[a learned potential] amorphous Al45Mg36Si19 oxide: mass density ρ_m = 2.769 g/cm³, number of atoms per unit volume = 82.42 atoms/nm³, ⟨CN_cation⟩ = 4.407
[r2SCAN+rVV10] In–Sb–Te glass (18 at.% In, 10 at.% Sb and 72 at.% Te) (remark: a learned potential made the glass): material density = 5.851 g/cm³, Young's modulus of elasticity = 23.3 GPa, average CN = 2.89, average bond distance = 2.881 Å, per-atom formation energy = -0.115 eV atom⁻¹
[r2SCAN+rVV10] zinc indium oxide glass (Zn₀.₅₄In₀.₄₆O₁.₂₃) (remark: a learned potential made the glass): material density = 6.273 g/cm³, Young's modulus of elasticity = 99.0 GPa, ⟨CN_cation⟩ = 4.79, average bond distance = 2.076 Å, per-atom formation energy = -1.65 eV atom⁻¹
[r2SCAN+rVV10] Hf₀.₆₆Al₀.₂₄Sc₀.₁Ox glass (remark: a learned potential made the glass): material density = 7.804 g/cm³, Young's modulus of elasticity = 160 GPa, ⟨CN_cation⟩ = 6.02, average bond distance = 2.054 Å, per-atom formation energy = -3.63 eV atom⁻¹
[r2SCAN] glassy Co–Fe–B (45 at.% Co, 20 at.% Fe and 35 at.% B) (remark: a learned potential made the glass): material density = 7.597 g/cm³, average CN = 11.8, average bond distance = 2.341 Å, per-atom formation energy = -0.0368 eV atom⁻¹
[r2SCAN+rVV10] Si-Y-O-N glass (cation ratio Si:Y = 82:18, N/(N+O) = 0.39) (remark: a learned potential made the glass): material density = 3.190 g/cm³, Young's modulus of elasticity = 128 GPa, ⟨CN_cation⟩ = 4.38, average bond distance = 1.853 Å, per-atom formation energy = -2.31 eV atom⁻¹
[a learned potential] Si₀.₆₄Al₀.₃Ti₀.₀₆Ox glass: mass density ρ_m = 2.358 g/cm³, number of atoms per unit volume = 69.15 atoms/nm³, ⟨CN_cation⟩ = 4.087
[r2SCAN+rVV10] amorphous Ta62Ba38 oxide (remark: a learned potential made the glass): material density = 6.795 g/cm³, Young's modulus of elasticity = 58.5 GPa, ⟨CN_cation⟩ = 6.38, average bond distance = 2.344 Å, per-atom formation energy = -3.19 eV atom⁻¹
[r2SCAN+rVV10] amorphous In20Ge12As9Te59 (remark: a learned potential made the glass): material density = 5.593 g/cm³, Young's modulus of elasticity = 25.2 GPa, average CN = 3.01, average bond distance = 2.776 Å, per-atom formation energy = -0.125 eV atom⁻¹
[r2SCAN+rVV10] Hf-Sc-O-N glass (cation ratio Hf:Sc = 91:9, N/(N+O) = 0.5) (remark: a learned potential made the glass): material density = 9.547 g/cm³, Young's modulus of elasticity = 161 GPa, ⟨CN_cation⟩ = 5.83, average bond distance = 2.134 Å, per-atom formation energy = -2.70 eV atom⁻¹
[r2SCAN+rVV10] Ti₀.₆₁La₀.₃₉Ox glass (remark: a learned potential made the glass): material density = 5.056 g/cm³, Young's modulus of elasticity = 104 GPa, ⟨CN_cation⟩ = 6.35, average bond distance = 2.208 Å, per-atom formation energy = -3.55 eV atom⁻¹
[r2SCAN] glassy Mo–Ta–Si (50 at.% Mo, 18 at.% Ta and 32 at.% Si) (remark: a learned potential made the glass): material density = 9.655 g/cm³, average CN = 12.2, average bond distance = 2.814 Å, per-atom formation energy = -0.134 eV atom⁻¹
[r2SCAN+rVV10] Al₀.₃₅Si₀.₃₅K₀.₂₅Sr₀.₀₅Ox glass (remark: a learned potential made the glass): material density = 2.525 g/cm³, Young's modulus of elasticity = 56.9 GPa, ⟨CN_cation⟩ = 4.96, average bond distance = 2.193 Å, per-atom formation energy = -3.00 eV atom⁻¹
[r2SCAN+rVV10] Sn₀.₅Al₀.₃₇Zn₀.₁₃Ox glass (remark: a learned potential made the glass): material density = 5.480 g/cm³, Young's modulus of elasticity = 141 GPa, ⟨CN_cation⟩ = 5.27, average bond distance = 1.976 Å, per-atom formation energy = -2.23 eV atom⁻¹
[r2SCAN+rVV10] Ta₀.₃₆Al₀.₃₅Hf₀.₂₉Ox glass (remark: a learned potential made the glass): material density = 6.974 g/cm³, Young's modulus of elasticity = 122 GPa, ⟨CN_cation⟩ = 5.55, average bond distance = 1.971 Å, per-atom formation energy = -3.28 eV atom⁻¹
[r2SCAN+rVV10] Zn₀.₆₄Sn₀.₁₉Si₀.₁₇Ox glass (remark: a learned potential made the glass): material density = 5.289 g/cm³, Young's modulus of elasticity = 96.0 GPa, ⟨CN_cation⟩ = 4.57, average bond distance = 1.959 Å, per-atom formation energy = -1.92 eV atom⁻¹
[r2SCAN+rVV10] amorphous Si12Ge8Te80 (remark: a learned potential made the glass): material density = 5.152 g/cm³, Young's modulus of elasticity = 18.1 GPa, average CN = 2.47, average bond distance = 2.663 Å, per-atom formation energy = 0.0633 eV atom⁻¹
[r2SCAN+rVV10] Hf₀.₅₉Sc₀.₁₇Zr₀.₁₅Si₀.₀₉Ox glass (remark: a learned potential made the glass): material density = 7.339 g/cm³, Young's modulus of elasticity = 138 GPa, ⟨CN_cation⟩ = 6.04, average bond distance = 2.076 Å, per-atom formation energy = -3.66 eV atom⁻¹
[r2SCAN+rVV10] Al-Zr-O-N glass (cation ratio Al:Zr = 73:27, N/(N+O) = 0.2) (remark: a learned potential made the glass): material density = 3.974 g/cm³, Young's modulus of elasticity = 163 GPa, ⟨CN_cation⟩ = 4.95, average bond distance = 1.938 Å, per-atom formation energy = -2.92 eV atom⁻¹
[r2SCAN+rVV10] Al-Hf-Zr-Y-O-N glass (cation ratio Al:Hf:Zr:Y = 63:15:15:7, N/(N+O) = 0.4) (remark: a learned potential made the glass): material density = 4.926 g/cm³, Young's modulus of elasticity = 153 GPa, ⟨CN_cation⟩ = 4.84, average bond distance = 1.996 Å, per-atom formation energy = -2.58 eV atom⁻¹
[r2SCAN+rVV10] amorphous In38Sn24Al21Ga17 oxide (remark: a learned potential made the glass): material density = 5.932 g/cm³, Young's modulus of elasticity = 124 GPa, ⟨CN_cation⟩ = 5.35, average bond distance = 2.036 Å, per-atom formation energy = -2.10 eV atom⁻¹
[r2SCAN+rVV10] As–Te–Se glass (21 at.% As, 29 at.% Te and 50 at.% Se) (remark: a learned potential made the glass): material density = 4.847 g/cm³, Young's modulus of elasticity = 15.5 GPa, average CN = 2.27, average bond distance = 2.524 Å, per-atom formation energy = 0.0367 eV atom⁻¹
[r2SCAN+rVV10] tin gallium indium oxide glass (Sn₀.₆₁Ga₀.₃In₀.₀₉O₁.₈₀₅) (remark: a learned potential made the glass): material density = 6.366 g/cm³, Young's modulus of elasticity = 138 GPa, ⟨CN_cation⟩ = 5.55, average bond distance = 2.033 Å, per-atom formation energy = -1.82 eV atom⁻¹
[r2SCAN+rVV10] Al₀.₄₁B₀.₃₂Si₀.₂Zn₀.₀₇Ox glass (remark: a learned potential made the glass): material density = 2.606 g/cm³, Young's modulus of elasticity = 85.6 GPa, ⟨CN_cation⟩ = 3.88, average bond distance = 1.669 Å, per-atom formation energy = -2.83 eV atom⁻¹